Simulation summary

Formula  Symmetry  Functional  Result
Na4NiI6F  Cm  r2SCAN+U+rVV10  m_e* at 18° from c 16 mₑ
C10H8Cl2N2S2Sn  C2/c  r2SCAN+rVV10  conduction-band effective mass at 20° from [101] 1.6 mₑ; electron mass parallel to the b-axis 32 mₑ; conduction-band effective mass at 29° from [10−1] 33 mₑ
LiMgPS4  I-4  r²SCAN  in-plane (ab) electron effective mass 1.2 mₑ; electron effective mass along the c axis 0.64 mₑ
K2CaSi2O5(CO3)  P6322  r²SCAN  in-plane (ab) electron effective mass 0.53 mₑ; electron effective mass along the c axis 0.68 mₑ
C38H32As2  C2  r2SCAN+rVV10  electron mass parallel to the b-axis 5.2 mₑ; m_e* at 24° from the ab-plane normal 13 mₑ; conduction-band effective mass at 2° from [10−1] 14 mₑ
La4CmN5  I4  r²SCAN  in-plane (ab) electron effective mass 0.18 mₑ; electron effective mass along the c axis 1.4 mₑ
Gd3MoO7  Pnma  r2SCAN+U  conduction-band effective mass along a 1.4 mₑ; electron mass parallel to the b-axis 4.6 mₑ; electron effective mass along the c axis 12 mₑ
NaTlCa2F8  Pmmm  r²SCAN  electron mass parallel to the b-axis 0.81 mₑ; conduction-band effective mass along a 0.84 mₑ; electron effective mass along the c axis 1.7 mₑ
Na2Ti3Cl8  C2/m  r2SCAN+U  electron effective mass at 4° from the a axis 3.0 mₑ; electron mass parallel to the b-axis 3.3 mₑ; m_e* at 4° from the ab-plane normal 12 mₑ
C8H5NO6  C2/c  r2SCAN+rVV10  effective mass of electrons at an angle of 12° to the normal of the (100) plane 11 mₑ; m_e* at 12° from c 18 mₑ
Rb2PbO2  P-1  r2SCAN+rVV10  conduction-band effective mass at 13° from [01−1] 0.48 mₑ; conduction-band effective mass at 6° from [011] 1.1 mₑ; effective mass of electrons at an angle of 6° to the normal of the (100) plane 1.4 mₑ
(C12H10O4N2)Cl2  C2  r2SCAN+rVV10  electron mass parallel to the b-axis 2.7 mₑ; electron effective mass at 3° from the a axis 22 mₑ
SrPtF6  R-3  r²SCAN  in-plane (ab) electron effective mass 4.8 mₑ; electron effective mass along the c axis 5.2 mₑ
Tl2Cu2TeO6  C2/m  r²SCAN  conduction-band effective mass along a 5.2 mₑ; electron mass parallel to the b-axis 6.0 mₑ; effective mass of electrons along the ab-plane normal 9.9 mₑ
triarsenic acid  P-1  r2SCAN+rVV10  conduction-band effective mass at 8° from [1−1−1] 0.49 mₑ; conduction-band effective mass at 23° from [101] 0.57 mₑ; conduction-band effective mass at 18° from [110] 0.59 mₑ
Cs4La3YO8  R-3m  r²SCAN  in-plane (ab) electron effective mass 0.50 mₑ; electron effective mass along the c axis 0.78 mₑ